Simulation summary

trigonal PtB (platinum boride) (space group P-3m1, #164), (10-10)-oriented surface, 8.0 Å film by r²SCAN -> ⟨dNN⟩ 2.019 Å, film thickness t from the outermost nuclear positions 5.978 Å, shortest interatomic distance 1.912 Å
monoclinic AsSeCl (space group C2/m, #12), freestanding sheet, 3 layers by HSE06+D3 -> ⟨dNN⟩ 2.529 Å, z_max − z_min of the atomic positions 16.04 Å, avg. interlayer spacing 6.342 Å
monoclinic intermetallic Ba2Au6AgZn (space group C2/m, #12), (010)-oriented surface, 13.8 Å film by GGA-PBEsol -> ⟨dNN⟩ 2.680 Å, film thickness t from the outermost nuclear positions 12.71 Å, shortest interatomic distance 2.478 Å
tetragonal intermetallic BaCa2Mg (space group P4/mmm, #123), (110)-oriented surface, 5.5 Å film by r²SCAN -> ⟨dNN⟩ 3.527 Å, film thickness t from the outermost nuclear positions 3.312 Å, shortest interatomic distance 3.267 Å
KLiMgO2 (space group C2/m), (110) surface, 9.5 Å film by HSE -> ⟨dNN⟩ 1.999 Å, film thickness t from the outermost nuclear positions 9.047 Å, shortest interatomic distance 1.726 Å
tetragonal intermetallic Au5Cu (space group P4/mmm, #123), (110)-oriented surface, 6.1 Å film by r²SCAN -> ⟨dNN⟩ 2.757 Å, film thickness t from the outermost nuclear positions 4.065 Å, shortest interatomic distance 2.611 Å
monoclinic SrIn2I4 (strontium indium iodide) (space group C2/m, #12), (100)-oriented surface, 6.1 Å film by HSE -> ⟨dNN⟩ 3.223 Å, film thickness t from the outermost nuclear positions 4.169 Å, shortest interatomic distance 3.193 Å
intermetallic SrZn2, thin film exposing the (10-11) face, about 14 Å thick, with Ba for the outermost Sr by GGA-PBEsol -> ⟨dNN⟩ 2.792 Å, z_max − z_min of the atomic positions 12.26 Å, distance from a substituted site to the nearest host atom in the film 3.299 Å
hexagonal Mn2IrN (manganese iridium nitride) (space group P-6m2, #187), (11-20)-oriented surface, 11.9 Å film by r²SCAN (remark: doubtful: the cells may be in different spin or electronic states, so their differences needn't come from the stated change) -> ⟨dNN⟩ 2.128 Å, film thickness t from the outermost nuclear positions 11.38 Å, shortest interatomic distance 1.968 Å
cubic Co2AlSi (cobalt aluminum silicide) (space group Fm-3m, #225), (110)-oriented surface, 5.9 Å film by GGA-PBEsol -> ⟨dNN⟩ 2.362 Å, film thickness t from the outermost nuclear positions 4.450 Å, shortest interatomic distance 2.312 Å
tetragonal intermetallic Ru2CoAl2 (space group I4/mmm, #139), (101)-oriented surface, 9.0 Å film by r²SCAN -> ⟨dNN⟩ 2.498 Å, film thickness t from the outermost nuclear positions 8.062 Å, shortest interatomic distance 2.426 Å
rhombohedral intermetallic RuIr3 (space group R-3m, #166), (11-20)-oriented surface, 6.7 Å film by r²SCAN -> ⟨dNN⟩ 2.577 Å, film thickness t from the outermost nuclear positions 5.173 Å, shortest interatomic distance 2.560 Å
tetragonal intermetallic IrRh2Ni2Al5 (space group P4/mmm, #123), (110)-oriented surface, 6.2 Å film by r²SCAN -> ⟨dNN⟩ 2.493 Å, film thickness t from the outermost nuclear positions 4.398 Å, shortest interatomic distance 2.397 Å
tetragonal intermetallic ScHf4Rh5 (space group P4/mmm, #123), (110)-oriented surface, 9.2 Å film by r²SCAN -> ⟨dNN⟩ 2.696 Å, film thickness t from the outermost nuclear positions 7.130 Å, shortest interatomic distance 2.572 Å
trigonal intermetallic Rh2Pd7 (space group P-31m, #162), (10-10)-oriented surface, 12.3 Å film by r²SCAN -> ⟨dNN⟩ 2.659 Å, film thickness t from the outermost nuclear positions 10.95 Å, shortest interatomic distance 2.509 Å
trigonal Hf2CN4 (space group P-3m1, #164), (10-11)-oriented surface, 11.3 Å film by HSE -> ⟨dNN⟩ 1.708 Å, film thickness t from the outermost nuclear positions 10.11 Å, shortest interatomic distance 1.218 Å